Q: What does harmonic transition-state theory on r2SCAN+rVV10//rev-vdW-DF2 give for the surface reaction SiH2Cl_ads → SiH2_ads + Cl_ads on single-crystal Rh(211) (remark: the same calculation in rev-vdW-DF2 missed its lab check on barriers; the slab's lower magnetic state isn't used)?
A: The log10 of the backward rate constant in site⁻¹ s⁻¹ at 300 °C and unit coverages is 5.6.

Q: What does harmonic transition-state theory on r2SCAN+rVV10//rev-vdW-DF2 give for H2_ad → 2 H_ad on Mo(110) with a preadsorbed H layer of 8.0 atoms nm⁻² (periodic surface cell of 1.12 square nanometres) (remark: the same calculation in rev-vdW-DF2 missed its lab check on clean surfaces' barriers)?
A: The log10 of the backward rate constant in site⁻¹ s⁻¹ at 300 °C and unit coverages is 4.2 and the log10 of the reactive sticking coefficient at 300 °C, neglecting site blocking by the layer is 0.0.

Task: estimate the harmonic transition-state theory on r2SCAN+rVV10//rev-vdW-DF2 result for the decomposition HCO* → CH* + O* over Si-terminated PtSi(011), indexed with b < a < c (remark: the same calculation in rev-vdW-DF2 missed its lab check on barriers; the surface itself rearranges).
Answer: log10 of the backward rate constant in site⁻¹ s⁻¹ at 300 °C and unit coverages 2.4

Q: What does harmonic transition-state theory on rev-vdW-DF2 give for the reaction RuCl4* + AlH2* → AlH2Cl* + RuCl3* on Al-terminated RuAl(100) (remark: this method missed its lab check on barriers; a bond is so stretched that an adsorbate may be little more than its pieces)?
A: The log10 of the backward rate constant in site⁻¹ s⁻¹ at 300 °C and unit coverages is 1.8.

Task: estimate the harmonic transition-state theory on r2SCAN+rVV10//rev-vdW-DF2 result for Mo(NH2)Cl_ads + H_ads → Mo(NH2)_ads + HCl_ads on Mo2N(001) (β phase, Mo/N-terminated) (remark: the same calculation in rev-vdW-DF2 missed its lab check on barriers; the saddle is only one stage's, and another may be higher; DFT didn't follow the whole path).
Answer: log10 of the backward rate constant in site⁻¹ s⁻¹ at 300 °C and unit coverages 8.4

Task: estimate the harmonic transition-state theory on optB88-vdW//rev-vdW-DF2 result for SiBr2I* dissociation into SiBr2* and I* on the Si-terminated C49-TiSi2(021) surface (a < c < b) (remark: the same calculation in rev-vdW-DF2 missed its lab check on barriers; a lower path, on which other bonds change too, may exist; the barrier may be far too high, as the path may not begin at the reactant's lowest pose).
Answer: log10 of the backward rate constant in site⁻¹ s⁻¹ at 300 °C and unit coverages 3.8

Q: What does harmonic transition-state theory on r2SCAN+rVV10//rev-vdW-DF2 give for the surface reaction CH2CC(ads) → CHCC(ads) + H(ads) on ScSi(010) with mixed Sc/Si termination (c < a < b) (remark: the same calculation in rev-vdW-DF2 missed its lab check on barriers; the program warned about an electronic state)?
A: The log10 of the backward rate constant in site⁻¹ s⁻¹ at 300 °C and unit coverages is 3.2.

Task: estimate the harmonic transition-state theory on optB88-vdW//rev-vdW-DF2 result for the Langmuir–Hinshelwood step N2H4* + Cl* → NH2NH* + HCl* on the (0001) surface of Ru precovered with 6.9 Cl per nm² (periodic surface cell of 1.02 square nanometres) (remark: the same calculation in rev-vdW-DF2 missed its lab check on clean surfaces' barriers; an adsorbed state may be short-lived; the barrier may be too high, as the path starts above the reactants' lowest state).
Answer: log10 of the backward rate constant in site⁻¹ s⁻¹ at 300 °C and unit coverages 10.1